Compound	Space group	Functional	Result
BaGdAgS₃	Cmcm	hybrid DFT (HSE06)	calculated electronic band gap 2.51 eV
LaGaOSe2	Pca21	DFT (r2SCAN)	C11 110 GPa; C12 38.0 GPa; C13 20.1 GPa; C22 80.9 GPa; C23 36.7 GPa; C33 127 GPa
Cs4AmO6	R-3c	DFT (r2SCAN)	unsigned on-site spin magnetic moment (Am, w/ SOC) 1.21 μ_B; total spin mag. moment incl. SO coupling 0.99 μB per formula unit
MgHf2Al3	P63/mmc	DFT (r2SCAN)	calculated E_g^SOC 0.00 eV